With PET-MAD-S 1.6 (machine-learned potential), we obtain for TaMo6 (space group R-3m) a lowest Γ-point phonon frequency excluding acoustic modes (imaginary reported as negative) of 129.1 cm-1. With PET-MAD-S 1.6 (machine-learned potential), we obtain for ScCuB (space group Cmcm, no. 63) a lowest Γ-point phonon frequency excluding acoustic modes (imaginary reported as negative) of 134.9 cm-1. Calculations on Ti4WCo3 (space group P4/mmm) with MACE-MPA-0 (machine-learned potential) yield a lowest Γ-point phonon frequency excluding acoustic modes (imaginary reported as negative) of 59.41 cm-1. Calculations on IrAlO4 (space group Cmmm, no. 65) with PBEsol yield a lowest Γ-point phonon frequency excluding acoustic modes (imaginary reported as negative) of 165.5 cm-1. Calculations on TiFe2Co5 (space group I4/mmm, no. 139) with EAM (force field) yield a lowest Γ-point phonon frequency excluding acoustic modes (imaginary reported as negative) of 129.6 cm-1. Calculations on Cs4RhO4 (space group C2/m) with PBEsol yield a lowest Γ-point phonon frequency excluding acoustic modes (imaginary reported as negative) of 55.70 cm-1. With MACE-MPA-0 (machine-learned potential), we obtain for In5GaSb6 (space group C2, no. 5) a lowest Γ-point phonon frequency excluding acoustic modes (imaginary reported as negative) of 45.42 cm-1. Calculations on TiW2NbO8 (space group Cmm2) with PBEsol yield a lowest Γ-point phonon frequency excluding acoustic modes (imaginary reported as negative) of 104.0 cm-1.